Calculated properties

Sn3CuO4, P substituting for O (P_O) (next to 4 Sn) in a sheet, 1 out of 16 by HSE06 => mean density of states in a window of roughly ±0.4 eV centred on EF 0.231 states/eV per atom
tetragonal CoNiAl2 (P4/mmm) by PBEsol => mean density of states in a window of roughly ±0.4 eV centred on EF 0.506 states/eV per atom, spin polarization near the Fermi level 8.68 %, maximum site-projected spin moment 0.448 μ_B, E_MCA (positive: easy axis, negative: easy plane) -0.003 meV atom⁻¹, K_MCA (> 0 for an easy axis) -0.042 MJ/m³, orbital moment m_orb of the most strongly magnetic element 0.015 μ_B
rhombohedral Ga2NAs (R3m), neutral As vacancy defect (Vac_As), 28-atom supercell by PBEsol (remark: doubtful) => mean density of states in a window of roughly ±0.4 eV centred on EF 0.110 states/eV per atom
triclinic Ta7VC8 (P-1) by N12 => mean density of states in a window of roughly ±0.4 eV centred on EF 0.360 states/eV per atom
rhombohedral CoAuSn6 (R-3) by SOGGA11 => mean density of states in a window of roughly ±0.4 eV centred on EF 0.537 states/eV per atom
Y3Rh8Ga (Cm), neutral Y vacancy (next to 3 Ga, 12 Rh and 1 Y), 36-atom cell by HSE06 => mean density of states in a window of roughly ±0.4 eV centred on EF 0.589 states/eV per atom
La4Ru4AlGa (C2) by r²SCAN+SOC => mean density of states in a window of roughly ±0.4 eV centred on EF 0.557 states/eV per atom
Ba2Au2SnAs (P-6m2), Ga substituting for As, 1 in 4 by r²SCAN+SOC => mean density of states in a window of roughly ±0.4 eV centred on EF 0.548 states/eV per atom
tetragonal Sr4MnRe3Si4 (I-42m) by HISS (remark: not the ground state) => mean density of states in a window of roughly ±0.4 eV centred on EF 0.313 states/eV per atom, spin polarization near the Fermi level 34.42 %, maximum site-projected spin moment 4.170 μ_B
hexagonal SnMoTe4 (P-6m2), neutral Te-on-Sn antisite defect (Te_Sn), 24-atom supercell by MS-PBEl => mean density of states in a window of roughly ±0.4 eV centred on EF 0.346 states/eV per atom
Cr3OsS4 (P-1) by HISS => mean density of states in a window of roughly ±0.4 eV centred on EF 0.162 states/eV per atom
YAg2Al2 (Fmmm) by r²SCAN+D3(BJ)-ATM => mean density of states in a window of roughly ±0.4 eV centred on EF 0.454 states/eV per atom
Ta2WS5Se (Cm), N substituting for S (site 3 of 3), 1 in 20 by rVV10 => mean density of states in a window of roughly ±0.4 eV centred on EF 0.522 states/eV per atom
BaPtCu (P-6m2) by r²SCAN+SOC => mean density of states in a window of roughly ±0.4 eV centred on EF 0.428 states/eV per atom
tetragonal Zr2Sn (P4/nmm), Sb substituting for Sn (Sb_Sn), 1 out of 8 by r²SCAN => mean density of states in a window of roughly ±0.4 eV centred on EF 0.748 states/eV per atom
triclinic Ru3Ir2Cu2Al3 (P-1) by r²SCAN => mean density of states in a window of roughly ±0.4 eV centred on EF 0.848 states/eV per atom